According to DFT-r2SCAN, a Ga atom (bonded to 5 O at 1.87 to 2.07 Å) in a-InGaZnO4 (cooling rate 3 K/ps) (sample 4, generated by quenching, no defect introduced) (remark: such values missed their lab check; a learned potential made the glass) has a quadrupole coupling C_Q of ⁷¹Ga of 8.0 MHz and a field-gradient asymmetry η of 0.57.